Calculations on Cl1 O4 Sb2 Sm1 (space group P4/mmm) with SevenNet-l3i5 (machine-learned potential) yield a lowest optical phonon at the zone centre (negative if imaginary) of 56.38 cm⁻¹.
With rSCAN, we obtain for Ag3 V1 (space group P63/mmc) (remark: doubtful: it includes the strain energy of another functional's geometry) a formation energy of 0.23 eV/atom.
With MS2, we obtain for Cd1 O7 Si2 Zr1 (space group C2) a calculated band gap of 3.99 eV.
Calculations on Al6 Si5 (space group R-3c) (+1% [0001] uniaxial strain) with MVS yield a mean electron effective mass of 0.51 m_e.